Calculated properties

The Ca–Zr complex (Ca<sub>Al</sub>–Zr<sub>Al</sub>) in sapphire (alumina) (charge +1, spin 1/2, about C1 symmetry, nucleus: Ca with 6 O at 2.06 to 2.40 Å, part of the defect, 4.08 Å from the atom with the most spin) was studied in HSE06 hybrid DFT (remark: the isotropic part lacks core polarization), where its isotropic ⁴³Ca hyperfine coupling a equals -12.4 MHz and its anisotropic ⁴³Ca hyperfine constant b (A∥ = a + 2b) equals -3.56 MHz.

Within LC-ωPBE-D3(BJ)/SMD//B3LYP-D4 with no outer waters and a literature proton hydration energy, the dissociation of [Sn(C<sub>2</sub>H<sub>8</sub>NO)(OH)(H<sub>2</sub>O)<sub>3</sub>]²⁺ into [Sn(C<sub>2</sub>H<sub>7</sub>NO)(OH)(H<sub>2</sub>O)]⁺, H⁺ and 2 H<sub>2</sub>O in water (ligand, in any protonation state: ethanolamine) (remark: the same calculation in ωB97M-V/SMD missed its lab check; the method's mean absolute error on like measurements is 4.1 log units) is found to have an acid dissociation constant (pKa) at 25 °C of -0.5.

Within LC-ωPBE-D3(BJ)/SMD//B3LYP-D4, the aqueous cleavage of the Sc-N bond of ScF2(H2O)-NHSc(OH)2(H2O) (a cluster model of ScN) by HCl (3 further explicit waters, etchant at 1 mol/L, its parts already together, a path on which the metal first binds the new group) (remark: this method missed its lab check; the metal has fewer neighbors than in many solids, so may react far more easily than its film; the metal may hold too few waters; ωB97M-V's barriers on metals are below measured ones; forms with a further bridge, which can be much lower, were left out) is found to have a ΔG‡ at 25 °C (maximum rise in G from the reactants or any prior minimum) of 55.8 kJ/mol and a log10 of the Eyring rate constant per bond (s⁻¹) at 25 °C and 1 M preassociated etchant of 3.0.

Within r2SCAN meta-GGA, an O atom (bonded to 3 In at 2.09 to 2.19 Å) in amorphous InGaZnO_x (In/Ga/Zn molar ratio 3/1/1) (pristine structure from quench run 6) (remark: such values missed their lab check; a learned potential made the glass) is found to have a nuclear quadrupole coupling constant C_Q of ¹⁷O of 4.19 MHz and an EFG asymmetry parameter η of 0.51.

interstitial O near the interface of amorphous Al2O3 on amorphous SiO2 (0.7 Å into the amorphous SiO2 from interface 2, bonded to 1 Al + 1 Si at charge +1, bonded to 1 Al + 1 Si at charge -2) was studied in HSE06 hybrid DFT (remark: one site in one model; the defect moves or rebonds away from this site; its depth differs with its charge; this method missed its lab check; includes rebonding), where its total mass-weighted displacement, 0/-1 equals 4.8 amu^½ Å.

An F atom (in F5W; bonded to W; F-W 1.89 Å) of the adsorbed product of the step O-H* + WF6 → O-WF5* + HF on hydroxylated bixbyite In<sub>2</sub>O<sub>3</sub>(111) surface with 3.4 bridging OH groups per nm² (adsorbed at a surface density of 0.56 × 10¹⁴ per cm²) was studied in r2SCAN on r2SCAN+rVV10 geometries (remark: the product may have lower forms; less sure, as electrons probably drifted into a level that the hole pulls down), where its Bader charge of F with the core hole (hole charge included) equals 0.04 e and its number of electrons gained by the adsorbate on core-hole formation from Bader analysis, which overestimates the charge transfer equals 0.33.

An O atom (bonded to 1 In and 2 Ga; to 1 In, 2 Ga and 1 Zn without the defect; 2.62 Å from the defect) at an O vacancy with one H 6.0 Å away (charge -1; as H on metal; the missing O was bonded to 1 In and 2 Ga; the metals nearest to the vacant site are In at 2.0 Å, Zn at 2.3 Å, Ga at 2.5 Å, Ga at 3.0 Å and In at 3.1 Å) in amorphous In-Ga-Zn oxide (In:Ga:Zn = 2:3:1) was studied in LAK on r2SCAN geometries (remark: such values missed their lab check; a learned potential made the glass; it may ionize in a larger cell; metals trap two of the electrons, and in HSE06 such forms are almost never as stable as charge +1), where its nuclear quadrupole coupling constant C_Q of ¹⁷O equals 3.82 MHz.

The Al–Ta complex (Al<sub>Hf</sub>–Ta<sub>Hf</sub>) in ordered Hf<sub>0.5</sub>Zr<sub>0.5</sub>O<sub>2</sub> (space group Pc) (polar orthorhombic phase, Hf and Zr in alternate (001) planes, charge -1, spin 1/2, about C1 symmetry, nucleus: Al with 6 O at 1.89 to 2.12 Å, part of the defect, 3.75 Å from the atom with the most spin) was studied in HSE06 hybrid DFT, where its ²⁷Al nuclear quadrupole coupling constant (NQCC) equals 2.57 MHz, its EFG asymmetry parameter η equals 0.57 and its N↑ − N↓ in the atom's Voronoi cell equals 0.000 electrons.

An O atom (bonded to 3 Ga; 3.21 Å from the defect) at an O vacancy holding two H (charge +2; as one H on metal and a hydroxyl; the missing O was bonded to 2 In and 1 Ga; nearest metals Ga at 1.9 Å, In at 2.7 Å, Ga at 3.0 Å, Ga at 3.2 Å and In at 3.4 Å) in amorphous In-Ga oxide (In:Ga = 1:2) was studied in HSE06 on r2SCAN geometries (remark: such values missed their lab check; a learned potential made the glass), where its nuclear quadrupole coupling constant C_Q of ¹⁷O equals 6.36 MHz.

the reaction H2* → 2 H* on Ni-terminated δ-Ni2Si(100) (axes b < a < c) precovered with 13.4 Si per nm² (1.05 nm² cell) was studied in optB88-vdW//rev-vdW-DF2 (remark: the same calculation in rev-vdW-DF2 missed its lab check on clean surfaces' barriers; the surface itself rearranges), where its E<sub>a</sub> of the reverse step, with the products adsorbed apart as the reference equals 2.03 eV.

A Ga atom (bonded to 4 O; 3.60 Å from the defect) at an O vacancy with one H 2.4 Å away (charge -1; as H on metal; the missing O was bonded to 2 Ga and 1 Zn; the metals nearest to the vacant site are Zn at 1.4 Å, Ga at 1.4 Å, Ga at 2.0 Å, Zn at 3.4 Å and Zn at 3.7 Å) in InGaZnO<sub>4</sub> (amorphous, quench rate = 3 K/ps) was studied in r2SCAN meta-GGA (remark: not checked against measurements; a learned potential made the glass; it may ionize in a larger cell; metals trap two of the electrons, and in HSE06 such forms are almost never as stable as charge +1; without the cell's charged background, about 0.2 eV higher per unit of positive charge; with the core hole its sign may differ), where its initial-state contribution to the Ga 1s binding energy shift from the average over Ga atoms in the defect-free film equals 0.19 eV and its initial-state ΔBE(Ga 1s) vs. the same atom without the defect equals -0.04 eV.

N on O's site next to Na on Zn's site in wurtzite ZnO (space group P63mc) (charge +2, spin 1, about C1 symmetry, nucleus: O with 1 N at 1.25 Å, 1 Zn at 2.11 Å and 1 Na at 2.21 Å, 1.25 Å from the atom with the most spin) was studied in DD-PBE0 on HSE06 geometries, where its isotropic hyperfine parameter a for ¹⁷O equals -26.2 MHz, its ¹⁷O anisotropic HFCC A<sub>aniso</sub> (A∥ = A<sub>iso</sub> + 2A_aniso) equals 28.1 MHz, its e²qQ/h for ¹⁷O equals -7.12 MHz and its N↑ − N↓ in the atom's Voronoi cell equals 0.601 electrons.

N<sub>2</sub> adsorbed on F-terminated Si(100)-(2×1) with one F per dimer atom (non-dissociative adsorption, θ = 0.85 nm⁻²) was studied in RPBE-D3//r2SCAN+rVV10 (remark: not checked against measurements), where its adsorption energy (negative if bound) equals -0.11 eV.

The ligand transfer F* + SiCl4 → Cl* + SiFCl3, which hands Cl to a top Zr atom (originally bonded to 6 F; already with 2 Cl in place of as many F) on β-ZrF<sub>4</sub>(100) surface (simulation cell with a 1.54 nm² cross-section parallel to the surface) was studied in HSE06-D3(BJ)//r2SCAN+rVV10 (remark: not checked against measurements), where its initial-state adsorption energy E<sub>ads</sub> (negative values indicate binding) equals -0.62 eV and its reaction energy from the separated reactants to the adsorbed products, before desorption equals 0.23 eV.

aqueous-phase rupture of the Ge–O linkage in Ge(OH)F<sub>2</sub>-OSiH<sub>3</sub>, a cluster mimicking the oxide on SiGe, by HF in the presence of H<sub>3</sub>O⁺ (explicit solvation by 3 extra waters, 1 molar etchant in preassociated form, associative channel) was studied in ωB97M-V/SMD//B3LYP-D4 (remark: this method missed its lab check), where its ΔG‡ at 25 °C (maximum rise in G from the reactants or any prior minimum) equals 42.7 kJ/mol and its log10 of the Eyring rate constant per bond (s⁻¹) at 25 °C and 1 M preassociated etchant equals 5.3.

A Zn atom (with a share of the trapped electrons; neighbours O at 1.92, 2.00 and 2.02 Å; nearest metal Zn at 2.41 Å; 1.82 Å from the defect) at an O vacancy with one H 3.7 Å away (charge -1; as H on metal; the missing O was bonded to 1 In and 2 Zn; the metals nearest to the vacant site are Zn at 1.7 Å, In at 1.8 Å, Zn at 1.8 Å, Zn at 3.0 Å and In at 3.4 Å) in amorphous In-Zn-O with In:Zn = 2:1 was studied in HSE06 on r2SCAN geometries (remark: such values missed their lab check; a learned potential made the glass; it may ionize in a larger cell; metals trap two of the electrons, and in HSE06 such forms are almost never as stable as charge +1), where its ⁶⁷Zn NQCC (C_Q) equals -10.3 MHz and its EFG asymmetry parameter η equals 0.82.

Within PBEsol on HSE06 geometries, the B–O complex (B<sub>Al</sub>–O<sub>N</sub>) in aluminum nitride (charge 0, spin 1/2, about Cs symmetry, nucleus: Al with 4 N at 1.87 to 1.90 Å, 4.82 Å from the atom with the most spin, mean of 2 alike) (remark: the isotropic part lacks core polarization) is found to have an a<sub>iso</sub>(²⁷Al) of 19.7 MHz and a b(²⁷Al) = (A<sub>∥</sub> − A<sub>iso</sub>)/2 of 0.74 MHz.

Within r2SCAN molecular dynamics, one impact of a neutral 25 eV Cl atom on clean (111) surface of copper (0° off normal, aimed 0.1 Å from the uppermost Cu, initial line of flight 0.10 Å from top Cu and 1.36 Å from Cu at depth 2.1 Å, T<sub>sub</sub> = 0 K, depth w.r.t. the uppermost host atom (+ below, − above)) (remark: one trajectory, not a mean) is found to have a distance between the projectile and the closest atom at time 46.8 fs of 2.97 Å, a distance between the projectile and the closest atom at time 64.2 fs of 3.24 Å, a distance between the projectile and the closest atom at time 82.7 fs of 3.50 Å, a distance between the projectile and the closest atom at time 103.6 fs of 3.78 Å and a distance between the projectile and the closest atom at time 126.9 fs of 4.07 Å.

Within ωB97M-V/C-PCM//B3LYP-D4, the aqueous MoO<sub>2</sub>(OH)-OMoO<sub>2</sub>OH + HF<sub>2</sub>⁻ reaction (Mo–O cleavage, MoO<sub>3</sub> cluster model) (1 explicit waters added, 1 mol/L etchant, incoming group attaches to the metal first) (remark: this method missed its lab check; includes the metal's uptake of water; the metal may hold too few waters; with so few waters the separated reactants lie too high, so the etchant seems too reactive; forms with a further bridge, which can be much lower, were left out) is found to have a Gibbs free energy of the product complex relative to the separated reactants at 25 °C of -75.4 kJ/mol.

Within optB86b-vdW on r2SCAN geometries, Rh on Si's site in TiSi (space group Pnma) (rich limits set by the pure elements or spontaneous vacancies, ignoring other compounds) (remark: not checked against measurements) is found to have a defect formation energy of dissolved Rh, Ti-rich chemical potentials, bulk Rh reference of -0.56 eV and a defect formation energy of dissolved Rh, Si-rich chemical potentials, bulk Rh reference of 0.99 eV.

the SiH<sub>3</sub>Cl adsorbate on a C54-type TiSi<sub>2</sub>(111) slab with Si termination and 4.4 preadsorbed CH<sub>3</sub>CH(CH<sub>3</sub>)O per nm² (1.36 nm² of surface per periodic cell) was studied in RPBE//rev-vdW-DF2 (remark: the same calculation in rev-vdW-DF2 missed its lab check on clean surfaces; the surface itself rearranges; the layer rearranges into a lower form than its reference; an adsorbed state may be short-lived; the search may have missed a lower arrangement of the layer), where its adsorption energy E<sub>ads</sub> (negative = bound) equals 0.09 eV.

an unsupported 4-cation-layer slab model of the rutile (P42/mnm) SnO<sub>2</sub> (110) surface (2×1 (43 Å²), 1×[O ⟶ 2 Cl] on each face) was studied in r2SCAN+rVV10 (remark: not checked against measurements), where its effective coordination number in cation layer 1 from the surface, averaged over both faces equals 5.6 and its effective coordination number in cation layer 2 from the surface, averaged over both faces equals 6.0.

Within r2SCAN+rVV10, the band of the bend of OH bonded to Si (mixed with the motion of the slab's own bonds; the higher in wavenumber of 2 such; one mode per cell) at the reacting site before the step O-H* + SiH2I2 → O-SiH2I* + HI on amorphous SiO<sub>2</sub> surface model (OH coverage = 4.1 nm⁻²) (cell covering 1.5 square nanometres) (remark: one small patch, and a learned potential made the glass; less sure, as it couples to atoms that were held) is found to have a relative weight of the specified vibration in the band of 66 %.

A Zn atom (bonded to 4 O; 3.54 Å from the defect) at interstitial H (charge +1; as a hydroxyl; nearest metals Ga at 2.4 Å, Zn at 2.5 Å, Zn at 2.6 Å, Zn at 2.8 Å and Ga at 2.9 Å) in amorphous Ga-Zn oxide (Ga:Zn = 1:2) was studied in r2SCAN meta-GGA (remark: not checked against measurements; a learned potential made the glass; includes a lasting rearrangement of the glass; without the cell's charged background, about 0.2 eV higher per unit of positive charge; with the core hole its sign may differ), where its initial-state contribution to the Zn 1s binding energy shift from the average over Zn atoms in the defect-free film equals -0.11 eV and its initial-state ΔBE(Zn 1s) vs. the same atom without the defect equals 0.07 eV.